DFT results

r2SCAN+rVV10 predicts that Al2SrSe4 in Cccm, #66 has a net magnetic moment μ of 0.00 μB/atom. r2SCAN+rVV10 predicts that BiEuSr2O6 in R-3, #148 (remark: the magnetic order is undecided) has a net magnetic moment μ of 0.60 μB/atom. r²SCAN gives Li2MgC2O6 in P-1, #2 a net magnetic moment μ of 0.00 μB/atom. HSE06 gives VRaN2F4 in I-4m2, #119 a net magnetic moment μ of 0.00 μB/atom. r2SCAN+D4 gives Bi2Ge2Te5 in P3m1, #156 a net magnetic moment μ of 0.00 μB/atom. HSE06+D3 gives La2CsCl5 in I4/mcm, #140 a net magnetic moment μ of 0.00 μB/atom. r²SCAN gives BeLi6SiN4 in I-4, #82 a net magnetic moment μ of 0.00 μB/atom. HSE06 gives FeF4 in I41md a net magnetic moment μ of 0.00 μB/atom. r²SCAN predicts that KGaS2 in I-42d has a net magnetic moment μ of 0.00 μB/atom. r²SCAN predicts that Fe2(NH3)2N3H3 in R32 has a net magnetic moment μ of 0.00 μB/atom. r²SCAN predicts that CuZn2(AsO4)2 in P-1 has a net magnetic moment μ of 0.00 μB/atom. r²SCAN gives Be20Co2Mo in Fd-3m, #227 a net magnetic moment μ of 0.00 μB/atom.